α-calcium fluoride, B_Ca | HSE | nearest-neighbour B–F distance, charge state -3: 1.46 Å | distance of the B atom from the lattice site, charge -3: 1.79 Å